According to r2SCAN meta-GGA, lutetium niobium molybdenum carbide (Lu7Nb8MoC16) (space group P-1) has an atomic volume of 12.3 Å3/atom.
At the HSE06 hybrid DFT level, thallium lanthanum niobium oxide (TlLa7Nb24O72) (space group Cm) shows a calculated SOC-corrected band gap of 3.22 eV.
At the r2SCAN+rVV10 level, Nb3Sb3Te4 (space group I-42m) shows a magnetic moment of 0.00 μB/atom.
According to r2SCAN+rVV10, hafnium selenide (Hf3Se2) (space group I4/mmm) has a barrier height for layer gliding of 10.02 meV/Å^2 and an energy barrier for interlayer sliding at the more resistant gap if two exist of 10.02 meV/Å^2.
According to DFT (PBEsol), the (011) surface of Ti2Te (space group Pnma) has an electron work function of 3.54 eV.
Experiment gives BaHgS2 (Pmc21) a density of 5.92 g/cm³ (measured density). According to r2SCAN+rVV10, barium mercury sulfide (BaHgS2) (space group Pmc21) has a density of 6.01 g/cm³, an E_compound − E_competing phases of -24 meV atom⁻¹ and a crystal binding energy relative to isolated atoms of 3.68 eV per atom.
At the DD-r2SCANH with spin-orbit coupling level, Mg2Ga2Se3S2 (space group P-3m1) shows a calculated E_g of 1.95 eV.
At the r2SCAN meta-GGA level, 211 MAX phase Ti2AlC shows a magnetic moment of 0.00 μB/atom.
According to r2SCAN meta-GGA, Cu2BeGeS4 (space group I-42m) has a bulk modulus of 89 GPa.
According to r2SCAN meta-GGA, the (011) surface plane of barium aluminum sulfide (BaAl4S7) (space group Pmn21) (remark: may be polar) has a surface formation energy of 0.63 J/m^2.
At the QSGW level, ilmenite-type MgSnO3 (space group R-3) shows a QSGW direct band gap of 6.95 eV.
At the r2SCAN meta-GGA level, interstitial F in Ni5B2 (space group C2/c) shows a binding energy of a single interstitial F atom of -0.62 eV, an effective volume of one added fluorine atom of 10.3 Å3 and a change in total magnetization of the cell upon insertion of one F atom of 0.00 Bohr magnetons.